First-principles data

According to r2SCAN+rVV10, a C atom (bonded to H, O and 2 C) of intact adsorbed iPrOH on fluorinated anatase TiO2(101) slab with F densities of 5.2 nm⁻² (terminal) and 5.2 nm⁻² (bridging) (surface coverage 0.86 nm⁻²) has a bond length C-H of 1.09 Å, a bond length C-O of 1.48 Å, a bond length C-C of 1.51 Å and a height above the adsorbate-free surface's top heavy atom of 1.2 Å.